We ran r²SCAN+rVV10 on RbYTe2 in P63/mmc and found that its net magnetization is 0.00 μB/atom.

We ran HSE06 on Sb4O5 in P3m1 and found that its calculated Eg^dir is 3.11 eV.

When half-Heusler CaAuBi (temperature: 300) is calculated with scattering in proportion to the density of states in r²SCAN with spin-orbit coupling, the thermopower of the undoped material at 300 K with DOS-proportional scattering is -22 μV K⁻¹.

When HgSi2O4 in R-3m is calculated with r2SCAN, the mean atomic volume is 18.1 Å³ per atom.

When Th2AgSb3 in P-4m2 is calculated with PBEsol, the calculated density is 9.41 g/cm³ and the DOS at the Fermi level is 0.52 per eV per atom.

We ran r2SCAN on thortveitite-type scandium pyrogermanate and found that its high-frequency relative permittivity is 3.58, its lowest optical phonon frequency ω_opt(Γ) is 32 cm^-1 and its max. Gamma-point phonon frequency (incl. LO/TO splitting) is 1078 cm^-1.

When NbH3As2O9 in Cc (start: r²SCAN) is calculated with GW (G0W0@r²SCAN), the calculated energy band gap is 6.11 eV.

When Bi2O2(BO3) in Cmc21 is calculated with r2SCAN, the solar-weighted absorptance of a planar surface is 77 %, the −Re(ε)/Im(ε) at a wavelength of 633 nm is 0.00, the reflectance R at λ = 633 nm is 11 %, the visible light transmittance of a film 10 nm thick is 82 %, the absolute reflectance anisotropy between polarizations at 633 nm is 6 points and the Ep,mid/Ep,max of the three principal plasma energies is 0.67.

We ran r2SCAN on ZrMoC2 in P63/mmc and found that its calculated density is 7.68 g/cm³, its energy relative to competing phases is -8 meV/atom, its cohesive energy of the solid is 7.23 eV atom⁻¹ and its DOS at the Fermi level is 0.03 per eV per atom.

We ran HSE06 on SrBrCl in P4/nmm and found that its ΔEf is -2.47 eV atom⁻¹.

When rock-salt cesium fluoride (gap: HSE06, wavelength: 589, thickness: 500) is calculated with r²SCAN with independent particles and HSE06's gap, where absorption reaches 1 per μm (remark: by direct transitions alone, 0.56 eV above the indirect gap), the photon energy at which the absorption coefficient reaches 1 μm⁻¹ is 7.82 eV.

We ran PBEsol on LiGeBr3 in R-3 and found that its mean atomic volume is 25.9 Å³ per atom.

When Mo2ReAlSi3B2 in Amm2 is calculated with r2SCAN, the net magnetization is 0.00 μB/atom.

We ran r2SCAN on Ruddlesden–Popper Nd2Ti2O5S2 and found that its mean atomic volume is 15.7 Å³ per atom.

When VMoB3 in Cmcm is calculated with r2SCAN, the ΔEf is -0.66 eV atom⁻¹.

We ran HSE06 on NaLiTeO4 in Pmc21 and found that its calculated Eg^dir is 3.64 eV.